With r²SCAN+D3(BJ), we obtain for rocksalt MgSe (uniaxially strained by +2.4% along [001]) an ε(0) of 17.8.
With DFT (r2SCAN), we obtain for tetragonal Li<sub>2</sub>HgSiSe<sub>4</sub> in I-42m an ε(0) of 11.5.
With DFT (r2SCAN), we obtain for Y2ScNa3O6 in C2/m an ε(0) of 14.7.
Calculations on ZnCdH2O2F2 in Pm with r²SCAN+D3(BJ)-ATM yield an ε(0) of 8.9.